First-principles data

With RPBE, we obtain for PdGeSb(100) (P2_1/c) an adsorption energy of CO by RPBE of -0.41 eV, an adsorption energy of COOH by RPBE of 0.06 eV and an adsorption energy of CO less that of COOH by RPBE of -0.47 eV.
With r²SCAN+rVV10, we obtain for Zr3CTe (Pnma) a mean surface energy of the equilibrium shape of 1.71 J/m², a share of the equilibrium shape on its main form of face of 19 %, a flatness of the equilibrium shape of 1.04, an elongation of the equilibrium shape of 1.08, a sphericity of the equilibrium shape of 0.96 and a formation energy of a 5 nm particle of -0.553 eV per atom.
With DFT (r2SCAN), we obtain for MgP2 (Pna2_1) a volume of 23.0 Å³ per atom.
With DFT (r2SCAN), we obtain for interstitial H in Ba3CaRu2O9 (P63/mmc) a binding energy of one added H atom of -0.01 eV, a volume that one added H atom takes up of 7.4 Å³ and a change of the cell's net moment with one H atom added of 1 μB.
Calculations on Y3Ga3Al (Cmcm) with DFT (r2SCAN) yield a volume of 22.4 Å³ per atom.
With PET-MAD, on structures that it relaxed and DFT didn't, we obtain for Hf2Ti2N3(31-1) (C2/m) (remark: on (31−1), next to Hf and Ti) an energy of H2's fragments side by side by a learned potential, which relaxed the structures of -0.67 eV.
Calculations on the (121) surface of MgNiIr (Imma) with r²SCAN+rVV10 yield a surface energy of 2.22 J/m².
With DFT (r2SCAN), we obtain for Fe3Al3Ge2(10-1) (P-1) a work function of 4.24 eV.
With r²SCAN+rVV10, we obtain for SrPbO3 (Pnma) a bulk modulus of 96 GPa.
With DFT (r2SCAN), we obtain for Hf2Te3 (R-3) a density of 8.74 g/cm³, an energy above competing phases of 19 meV/atom, a cohesive energy of 4.81 eV/atom and a states at Fermi level of 0.39 per eV per atom.
With r²SCAN+rVV10, we obtain for the (001) surface of Cu4In3AlSe8 (P1) a semilocal electron affinity of 4.84 eV and a semilocal ionisation energy of 5.17 eV.
With DFT (r2SCAN), we obtain for inverse perovskite Ba3PbO (Pm-3m) a net moment of 0.00 μB per atom.
With rev-vdW-DF2, we obtain for SnSi15F64 (P-43m) a volume of 16.1 Å³ per atom.
With DFT (r2SCAN), we obtain for Mg2Zn11 (Pm-3) a net moment of 0.00 μB per atom.
Calculations on Zr2TiN2(010) (C2/m) with RPBE yield an adsorption energy of H by RPBE of -0.82 eV, an adsorption energy of OH by RPBE of -1.779 eV and an adsorption energy of H less that of OH by RPBE of 0.96 eV.
With r²SCAN+rVV10, we obtain for SrBiO2Cl (Cmcm) (remark: or more) a hole mass in the heaviest direction of 50 mₑ.
Calculations on Ag3SnTe3 (P2_1/c) with r²SCAN+rVV10 yield a volume of 30.6 Å³ per atom.
With DFT (r2SCAN), we obtain for AsN9 (P2_1/c) an energy of formation of 0.68 eV per atom.
Calculations on NaUF6(110) (Fm-3m) with r²SCAN+rVV10 yield a surface energy of 0.23 J/m².
Calculations on the (001) surface of YIrZn2 (Cmcm) with DFT (r2SCAN) yield a work function of 4.07 eV.
With DFT (r2SCAN), we obtain for the (102) surface of chalcopyrite MgSiAs2 (I-42d) (remark: on (102), C next to Si, H to As and Si) a barrier to splitting gaseous CH4 in r2SCAN of 1.355 eV, a barrier to splitting adsorbed CH4 in r2SCAN of 1.51 eV and a transition-state energy for splitting CH4 in r2SCAN of 1.35 eV.
With r²SCAN+rVV10, we obtain for TiSCl (Pmmn) a net moment of 0.00 μB per atom.
With r²SCAN+rVV10, we obtain for Cu2InAlTe4 (I-4) a density of 5.69 g/cm³, an energy above competing phases of 2 meV/atom and a cohesive energy of 3.43 eV/atom.
Calculations on HfVAs(112) (I4/mmm) with DFT (r2SCAN) yield a surface energy of 1.57 J/m².